According to HSE06 on r²SCAN+rVV10 geometries, Ti-alloyed polar Pca2₁ HfO₂ with Ti on 6.25% of cation sites ((111) film with ε_xx = ε_yy = -2% in the film plane, one Hf₃₀Ti₂O₆₄ SQS supercell, all polar units switched together via the tetragonal phase) (remark: not checked against measurements) has an energy barrier to polarisation reversal, ΔE_b of 46.5 meV per formula unit.

At the DFT-LDA level, polar orthorhombic HfO₂ (space group Pca2_1) with 3.12% of the cations replaced by Sc and 1.56% of the anions replaced by H (stress-free, single Hf₃₁ScO₆₃H special quasirandom structure, collective polarization reversal through the nonpolar tetragonal intermediate) (remark: not checked against measurements) shows an energy barrier to polarisation reversal, ΔE_b of 75.2 meV per formula unit, a reaction energy of polarization switching, E_final − E_initial, without dopant rearrangement of 3.0 meV per formula unit and a P_sp (half the switching charge along c) of 55.5 μC/cm2.

According to HSE06 on r²SCAN+rVV10 geometries, o-Hf₀.₅Zr₀.₅O₂ (Pca2₁, polar) ((011) film with ε_xx = ε_yy = -3% in the film plane, one Hf₁₆Zr₁₆O₆₄ SQS supercell, all polar units switched together via the tetragonal phase) (remark: not checked against measurements) has an energy barrier to polarisation reversal, ΔE_b of 45.9 meV per formula unit.

According to DFT-LDA, calcium- and hafnium-codoped wurtzite GaN, with 16.7% and 16.7% of cation sites occupied, respectively ((0001) film, 0% biaxial strain, one Ga₃₂Ca₈Hf₈N₄₈ SQS, lowest-barrier unconstrained switching path found, 48 f.u.) (remark: not checked against measurements) has an energy barrier to polarisation reversal, ΔE_b of 82.1 meV per formula unit.

At the DFT-LDA level, magnesium- and hafnium-codoped wurtzite AlN, with 16.7% and 16.7% of cation sites occupied, respectively ((0001) thin film, in-plane biaxial strain +1%, one Al₃₂Mg₈Hf₈N₄₈ quasirandom supercell, homogeneous ferroelectric switching along the path through the planar h-BN-like configuration) (remark: not checked against measurements) shows an energy barrier to polarisation reversal, ΔE_b of 158.1 meV per formula unit, a reaction energy of polarization switching, E_final − E_initial, without dopant rearrangement of -6.8 meV per formula unit and a P_sp (half the switching charge along c) of 109.2 μC/cm2.

According to HSE06 on r²SCAN+rVV10 geometries, wurtzite Al0.75Sc0.25N with Zn on 4.17% of the cation sites and Zr on 4.17% of the cation sites (stress-free, one quasi-random Al32Sc12Zr2Zn2N48 cell, lowest unconstrained path found for polarization reversal in 48 formula units) (remark: not checked against measurements) has an energy barrier to polarisation reversal, ΔE_b of 64.2 meV per formula unit.

At the r2SCAN meta-GGA level, polar Pca2₁ ZrO₂ containing Zn on 3.12% of cation sites together with compensating O-site vacancies on 1.56% of O sites ((111) film, +2% biaxial strain, one Zr₃₁ZnO₆₃ SQS, lowest-barrier unconstrained switching path found, 32 f.u.) (remark: not checked against measurements) shows an energy barrier to polarisation reversal, ΔE_b of 10.3 meV per formula unit.

At the DFT (PBEsol) level, wurtzite AlN co-doped with 12.5% Mg and 12.5% Zr on the cation sublattice, with the dopants forming complete columns along the c axis (Al₃₆Mg₆Zr₆N₄₈ cell relaxed to zero stress, P reversal in 48 f.u., lowest-energy path obtained with no constraints imposed) (remark: not checked against measurements) shows an energy barrier to polarisation reversal, ΔE_b of 69.0 meV per formula unit.